With PBEsol+DMFT at 600 K with a fixed double counting, we obtain for Sc6Fe16Si7 (space group I4/mmm) (double counting: fixed, bands: pbesol, kelvin: 600) a magnetic ions' share of the states at the poorer edge of the gap by DMFT, taken as 0 if there is no gap or a wide band sets it of 0.00 %.

With DFT (r2SCAN), we obtain for W2Be2C3 (space group P63/mmc) a volume of 8.7 Å³/atom.